Computed values

At the PBEsol+DMFT level, Ti2WCo in P4/mmm shows a largest lasting moment of a d shell in the paramagnet of 0.213 μB and a largest instantaneous moment of a d shell of 1.606 μB.

At the r²SCAN+SOC level, a (10-10)-oriented surface of Mg-Y-Pd-Sn compound MgYPd4Sn2 in R-3m (film thickness 5.3 Å) shows a density of states within about 0.2 eV of the Fermi level of 0.456 states/eV per atom.

At the mBEEF level, the Mg-La-Ag compound MgLaAg2 in P6_3/mmc shows a density of states within about 0.4 eV of the Fermi level of 0.703 states/eV per atom.

At the r2SCAN meta-GGA level, a La_Sr center in strontium magnesium palladium germanide Sr2MgPd3Ge4 in C222 (1 in every 6 substituted) shows a lattice constant a of 6.186 Å, a lattice constant b of 6.196 Å, a lattice constant c of 10.63 Å, a mean distance from the doped site to its 16 nearest neighbours of 3.383 Å and a change in volume per atom of -0.373 %.